First-principles data

Compound & Space group & Case & Functional & Remark & Change in relaxed work of separation per Zn atom (bulk-to-surface segregation energy, negative if embrittling) [eV] & Relative shift of the relaxed separation work from the pure-crystal value [%] \\
\hline
hexagonal Ru & P6₃/mmc & cleavage along a (0001) plane doped with Zn at Ru sites, Γ_Zn = 3.95 nm⁻² (1 per 4 primitive 2D cells), cell charge q = 0, cleaved between atomic planes spaced by 2.13 Å & RPBE on rescaled r2SCAN geometries & the same calculation in r2SCAN missed its lab check; may be of another magnetic state & -1.26 & -16.1 \\